When In on Si's site in 3C-SiC (F-43m) (charge -1, no free-carrier scattering) is calculated with r²SCAN + T-matrix and Boltzmann transport (remark: this method missed its lab check on dopants that give free carriers; the defect's scattering is probably a little low; may not be converged in the phonon mesh; rough, as it's largely extrapolated to long waves), the kL (300 K, defect conc. 1e21 cm⁻³) is 72.5 W m⁻¹ K⁻¹.

When substitutional H (H(C)) in diamond (carbon) (uncharged, unpaired electrons: 1, H shifted off its ideal site) is calculated with r²SCAN + T-matrix and Boltzmann transport (remark: this method missed its lab check; leaves out scattering by the defect's spin or reorientation; rough, as it's largely extrapolated to long waves), the kL (300 K, defect conc. 1e21 cm⁻³) is 243 W m⁻¹ K⁻¹.

We ran r²SCAN + T-matrix and Boltzmann transport on Pd on the Al site (Pd(Al)) in w-aluminium nitride (neutral charge state, spin moment 3 μB, defect density 1×10²⁰ cm⁻³) (remark: this method missed its lab check; leaves out scattering by the defect's spin or reorientation) and found that its κL (⊥ c, 300 K) is 132 W m⁻¹ K⁻¹ and its κph(300 K) along c is 135 W m⁻¹ K⁻¹.

When Co on the In site (Co(In)) in rhombohedral IGZO (R3m) (ordered model, q = 0, defect density 1e20 cm⁻³, orientational average) is calculated with HSE06 (partly with r²SCAN force constants) + T-matrix and Boltzmann transport (remark: the same calculation in r2SCAN missed its lab check; the real, disordered material conducts heat much less well), the lattice thermal conductivity at 300 K with defect scattering from the mass difference only is 24.4 W m⁻¹ K⁻¹ and the κL (300 K, defect IFC perturbation only) is 24.2 W m⁻¹ K⁻¹.